Simulation summary

With HSE06+D3(BJ), we obtain for Hf3PtSe8 [P-3m1, No. 164] (remark: without LO-TO splitting) a maximum zone-center phonon frequency (no LO-TO splitting) of 250 cm⁻¹. Calculations on Fr2Li2Hg2TeSe3 [C2, No. 5] with r²SCAN yield a reciprocal of the direction-averaged inverse hole effective mass of 0.476 mₑ, a largest normal-mode wavenumber at the simulation cell's Brillouin-zone center of 293.4 cm⁻¹ and a ΔH_mix relative to FrLiHgSe2 (I-4m2) and FrLiHgTe2 (I-4m2) of 6.781 meV/atom. With r²SCAN, we obtain for CsZnAs [C2/m, No. 12] a shortest center-to-vertex distance in the As coordination polyhedron of 2.419 Å and a distance from As to its farthest first-shell neighbor of 2.602 Å. Calculations on NiSn [Pm-3m, No. 221] with HSE yield a mean density of states in a window of roughly ±0.2 eV centred on E_F of 0.396 states/eV per atom and a Fermi-surface average of v_F of 7.656 10⁵ m/s.